DFT results

Task: estimate the DFT-HSE06 result for a chromium-on-manganese substitution (Cr_{Mn}) (3-fold site) in hexagonal C2Mn3Zn in P63/mmc (1 of 24 replaced) (remark: doubtful: it includes the strain energy of another functional's geometry).
Answer: energy of substitution -0.47 eV

Task: estimate the mBEEF result for Mg substituting for Sc in ScIn2N3 in P-3m1 (1 in 4) (remark: doubtful: it includes the strain energy of another functional's geometry).
Answer: energy of substitution 3.43 eV

Q: What does mBEEF give for a germanium-on-niobium substitution (Ge_{Nb}) in Cr3Si-type Nb3Pt (1 of 24 replaced) (remark: doubtful: it includes the strain energy of another functional's geometry)?
A: The energy of substitution is -0.08 eV.

Task: estimate the DFT-PBEsol result for a gold-on-palladium substitution (Au_{Pd}) in B2 InPd (1 of 16 replaced).
Answer: energy of substitution 0.92 eV

Task: estimate the r2SCAN+rVV10 result for a cobalt-on-iron substitution (Co_{Fe}) in monoclinic Al2FeLiO6 in C2/m (1 of 5 replaced) (remark: not the ground state; doubtful: the cell isn't fully relaxed).
Answer: energy of substitution 1.74 eV

Task: estimate the vdW-DF result for a phosphorus-on-lithium substitution (P_{Li}) in rhombohedral FeLa2LiO6 in R-3 (1 of 4 replaced) (remark: not the ground state; doubtful: it includes the strain energy of another functional's geometry).
Answer: energy of substitution -0.70 eV

Q: What does MACE-MPA-0 (machine-learned potential) give for a chromium-on-vanadium substitution (Cr_{V}) (site 1 of 4) in trigonal Ti3V8Zr in P3m1 (1 of 24 replaced)?
A: The energy of substitution is -0.19 eV.

Task: estimate the AM05 result for Fe substituting for Ni (4-fold site) in Ni2Mo3O8 in P63mc (1 in 4) (remark: doubtful: it includes the strain energy of another functional's geometry).
Answer: energy of substitution -1.02 eV